1T-zirconium diselenide, keeping the SnSe2 lattice; SevenNet-l3i5+D3(BJ) (machine-learned potential); bulk elastic modulus 26 GPa
ordered Mg0.5Zn0.5Te (space group P4/mmm); DFT (PBE); bulk elastic modulus 49 GPa
cubic perovskite lead metastannate (space group Pm-3m), pressure: 5 GPa; DFT (PBEsol); bulk elastic modulus 187 GPa
Ta3Nb3C2B4 (space group P-3m1); MACE-MPA-0 (machine-learned potential); bulk elastic modulus 309 GPa